## Pt3Au2Hg2Cd4 (Cmmm), (010) surface
RPBE results
adsorption energy of O by RPBE: 2.39 eV
adsorption energy of OOH by RPBE: 4.14 eV
adsorption energy of O less that of OOH by RPBE: -1.74 eV